- Cu2Al2O5 (C2/c, monoclinic): r2SCAN formation energy -2.06 eV per atom
- Ta2Au2Ge (I4/mmm, tetragonal): r2SCAN formation energy -0.01 eV per atom
- Zn2FeScO5 (Pm): r²SCAN+U volume 11.6 Å³ per atom
- NiVTeS3 (P-1, triclinic): r²SCAN+rVV10 magnetic moment 0.20 μB per atom